According to MACE-MPA-0 (machine-learned potential), Be2Hg3SSe4 (R3m) has a VRH shear modulus G of 12.09 GPa, a VRH-averaged elastic modulus E of 33.63 GPa, an elastic tensor component C11 of 57.02 GPa, an elastic tensor component C12 of 42.84 GPa, an elastic tensor component C13 of 39.60 GPa and an elastic tensor component C33 of 124.0 GPa. According to PET-MAD-S 1.6 (machine-learned potential), Cd2SnSe3S (Cm, monoclinic) has a VRH shear modulus G of 12.85 GPa, a VRH-averaged elastic modulus E of 33.34 GPa, a Poisson's ratio (Hill) of 0.297, a polycrystalline longitudinal elastic wave velocity vl of 2.989 km s⁻¹, a shear sound speed (polycrystalline) of 1.605 km s⁻¹ and a θD^el of 173.4 K. According to SevenNet-l3i5 (machine-learned potential), YVO3 (Pm-3m) has a VRH shear modulus G of 16.72 GPa, a VRH-averaged elastic modulus E of 48.47 GPa, an elastic tensor component C11 of 166.8 GPa, an elastic tensor component C12 of 154.6 GPa, an elastic tensor component C44 of 31.98 GPa and a Poisson's ratio (Hill) of 0.449. According to PET-OMat-S (machine-learned potential), AgAl5 (P-3m1, trigonal) has a VRH shear modulus G of 26.28 GPa, a VRH-averaged elastic modulus E of 70.72 GPa, an elastic tensor component C11 of 108.0 GPa, an elastic tensor component C12 of 56.52 GPa, an elastic tensor component C13 of 61.96 GPa and an elastic tensor component C33 of 110.5 GPa.